Simulation summary

gas-phase ion-pair formation e⁻ + AlEtCl → AlCl⁻ + C2H5⁺ + e⁻ by ωB97M-V//ωB97X-D3(BJ) (remark: not checked against measurements) → thermochemical reaction threshold ΔE(0 K) 9.08 eV
the gas-phase dissociative electron attachment e⁻ + VO(OMe)2 → V(OMe)2⁻ + O by CCSD(T)//ωB97X-D3(BJ) (remark: not checked against measurements; some of this molecule's thresholds have a large triples correction; spin-contaminated) → thermochemical reaction threshold ΔE(0 K) 5.99 eV
electron-induced dipolar dissociation of gaseous MoBr3 into Br⁻ and MoBr2⁺ by B2GP-PLYP-D3(BJ)//ωB97X-D3(BJ) (remark: not checked against measurements) → thermochemical reaction threshold ΔE(0 K) 8.50 eV
reaction RhF2(NH2)(g) + e⁻ → RhF(NH2)⁺(g) + F(g) + 2e⁻ by PBE0-D3(BJ)//ωB97X-D3(BJ) (remark: not checked against measurements; a ground state's spin is unsure) → thermochemical reaction threshold ΔE(0 K) 12.46 eV
gas-phase dissociative electron attachment e⁻ + GeH(NMe2) → GeH⁻ + NMe2 by ωB97M-V//ωB97X-D3(BJ) (remark: not checked against measurements) → thermochemical reaction threshold ΔE(0 K) 2.21 eV
gas-phase ion-pair formation e⁻ + ZrCl4(NCMe) → ZrCl3(NCMe)⁺ + Cl⁻ + e⁻, NCMe: acetonitrile by PBE0-D3(BJ)//ωB97X-D3(BJ) (remark: not checked against measurements) → thermochemical reaction threshold ΔE(0 K) 6.95 eV
the gas-phase dissociative electron attachment e⁻ + SiH3Et → SiH2Et + H⁻ by PBE0-D3(BJ)//ωB97X-D3(BJ) (remark: not checked against measurements) → thermochemical reaction threshold ΔE(0 K) 3.14 eV
gas-phase dissociative ionization e⁻ + TaF5(SMe2) → TaF5 + Me2S⁺ + 2 e⁻ by B2GP-PLYP-D3(BJ)//ωB97X-D3(BJ) (remark: not checked against measurements) → thermochemical reaction threshold ΔE(0 K) 9.61 eV
gas-phase dissociative electron attachment e⁻ + GeH3(NHtBu) → GeH3⁻ + NHtBu by PBE0-D3(BJ)//ωB97X-D3(BJ) (remark: not checked against measurements) → thermochemical reaction threshold ΔE(0 K) 1.60 eV
the gas-phase dissociative ionization e⁻ + GeCl(NH2)2 → GeCl(NH2)⁺ + NH2 + 2 e⁻ by CCSD(T)//ωB97X-D3(BJ) (remark: not checked against measurements) → thermochemical reaction threshold ΔE(0 K) 10.97 eV
gas-phase dissociative ionization e⁻ + ZnMePh → ZnPh⁺ + CH3 + 2 e⁻ by B2GP-PLYP-D3(BJ)//ωB97X-D3(BJ) (remark: not checked against measurements) → thermochemical reaction threshold ΔE(0 K) 10.13 eV
gas-phase dissociative ionization e⁻ + InCl2(OEt) → InCl2 + OEt⁺ (rearranged) + 2 e⁻ by r2SCAN-D4//ωB97X-D3(BJ) (remark: not checked against measurements) → thermochemical reaction threshold ΔE(0 K) 9.10 eV
the gas-phase dissociative electron attachment e⁻ + GaH3(NMe3) → GaH2(NMe3) + H⁻ by PBE0-D3(BJ)//ωB97X-D3(BJ) (remark: not checked against measurements) → thermochemical reaction threshold ΔE(0 K) 2.84 eV
gas-phase dissociative electron attachment e⁻ + WOF4(NHMe2) → WF4(NHMe2)⁻ (as loosely held pieces) + O by PBE0-D3(BJ)//ωB97X-D3(BJ) (remark: not checked against measurements; a ground state's spin is unsure) → thermochemical reaction threshold ΔE(0 K) 6.12 eV
gas-phase dissociative electron attachment e⁻ + NHtBu → NtBu⁻ + H, parent molecule: tert-butylaminyl radical by ωB97M-V//ωB97X-D3(BJ) (remark: not checked against measurements) → thermochemical reaction threshold ΔE(0 K) 3.36 eV
gas-phase dissociative electron attachment e⁻ + SiF2(OtBu) → SiF(OtBu) + F⁻ by r2SCAN-D4//ωB97X-D3(BJ) (remark: not checked against measurements) → thermochemical reaction threshold ΔE(0 K) 1.51 eV
the gas-phase dissociative electron attachment e⁻ + Ni(C2H4)(CO) → Ni(C2H4)⁻ + CO by ωB97M-V//ωB97X-D3(BJ) (remark: not checked against measurements) → thermochemical reaction threshold ΔE(0 K) 1.67 eV
gas-phase dissociative electron attachment e⁻ + AlCl2(Me-amd) → AlCl(Me-amd)⁻ + Cl, Me-amd: N,N'-dimethylacetamidinato by PBE0-D3(BJ)//ωB97X-D3(BJ) (remark: not checked against measurements) → thermochemical reaction threshold ΔE(0 K) 4.47 eV
gas-phase dissociative ionization e⁻ + GeCl(NMe2)2 → Ge(NMe2)2 + Cl⁺ + 2 e⁻ by r2SCAN-D4//ωB97X-D3(BJ) (remark: not checked against measurements) → thermochemical reaction threshold ΔE(0 K) 15.45 eV
the gas-phase dissociative electron attachment e⁻ + InMe(SMe) → In(SMe) + CH3⁻ by r2SCAN-D4//ωB97X-D3(BJ) (remark: not checked against measurements) → thermochemical reaction threshold ΔE(0 K) 0.98 eV
Au⁺ + O + 2e⁻ channel of gas-phase AuO electron ionization by PBE0-D3(BJ)//ωB97X-D3(BJ) (remark: not checked against measurements; includes a large, rough spin-orbit shift) → thermochemical reaction threshold ΔE(0 K) 11.48 eV
dipolar dissociation (DD) channel e⁻ + RhH(PF3)3 → [PF3]⁻ + [RhH(PF3)2]⁺ + e⁻ (gas phase) by B2GP-PLYP-D3(BJ)//ωB97X-D3(BJ) (remark: not checked against measurements) → thermochemical reaction threshold ΔE(0 K) 10.40 eV
electron-induced dipolar dissociation of gaseous CoOI into O⁻ and CoI⁺ by r2SCAN-D4//ωB97X-D3(BJ) (remark: not checked against measurements; an electronic state is unsure) → thermochemical reaction threshold ΔE(0 K) 11.34 eV
the gas-phase dissociative ionization e⁻ + TiCl3(SMe) → TiCl3 + SMe⁺ + 2 e⁻ by r2SCAN-D4//ωB97X-D3(BJ) (remark: not checked against measurements) → thermochemical reaction threshold ΔE(0 K) 11.98 eV